Compound, Space group, System, Functional, Remark, Result
L12 Cu3Au, Pm-3m, -, PW91, -, wavenumber of the lowest-lying optical phonon at the Brillouin zone centre (negative if imaginary) 128.4 cm^-1
hexagonal SnMg7, P-6m2, -, vdW-DF-cx, -, calculated bandgap 0.0 eV
cubic MnY2Se4, Fd-3m, using the Y2ZnSe4 cell parameters, HSE06, -, calculated bandgap 1.6 eV
Ta2CN, P-6m2, +2.4% uniaxial strain along [0001], optB88-vdW, -, wavenumber of the lowest-lying optical phonon at the Brillouin zone centre (negative if imaginary) 118.4 cm^-1
tetragonal NiCoHfSi2, I-4m2, under uniaxial strain of +3% in the [001] direction, LDA, -, density of states within about 0.2 eV of the Fermi energy 0.751 states/eV per atom; highest spin moment of any atom 0.000 Bohr magnetons
orthorhombic TiSi, Cmmm, -1.5% equibiaxial strain in (001), PBEsol, -, mean atomic volume 14 Å3/atom
orthorhombic NbTi, Cmmm, -, SevenNet-l3i5 (machine-learned potential), -, heat of formation 0.0 eV atom⁻¹
rhombohedral Ga2CS, R3m, under uniaxial strain of -2% in the [0001] direction, PET-OMat-S (machine-learned potential), without LO-TO splitting, highest optical phonon frequency at Γ 615 cm^-1